Q: What does r²SCAN+D3(BJ) give for Pt3TeSe5 in #146?
A: The average DOS within approximately ±0.2 eV of the Fermi level is 0.213 states/eV per atom.

Task: estimate the DFT (LDA) result for AuNCO in #63.
Answer: lowest zone-centre optic mode frequency (negative when imaginary) 31.18 cm-1